Compound	Space group	Functional	Stiffness matrix element C44 [GPa]	Poisson's ratio νH in the Hill approximation	Longitudinal wave speed cL in a polycrystal [km s⁻¹]	Transverse elastic wave velocity in the polycrystal [km s⁻¹]	θD^el [K]
VW3CN3	P-6m2	PET-OMAD-S (machine-learned potential)	189.6	0.273	6.623	3.704	574.6